DFT results

Q: What does WC give for KNaLiVSe4 (No. 82) (remark: doubtful: the cell and its end members may not have kept one structure)?
A: The energy of mixing from KNa2VSe4 and KLi2VSe4 in the I-42m structure is -5.934 meV/atom.